Simulation summary

MoPt2Au (P4/mmm, #123)
functional: DFT-LDA
density of states within about 0.2 eV of the Fermi level: 0.616 states/eV per atom
mean Fermi velocity: 4.962 10⁵ m/s

TaTiZn4 (Pmmm, #47)
functional: r2SCAN meta-GGA
density of states within about 0.2 eV of the Fermi level: 0.546 states/eV per atom
Drude plasma energy (mean over directions): 3.249 eV
resistivity times mean free path, ρλ (mean over directions): 17.24 10⁻¹⁶ Ω m²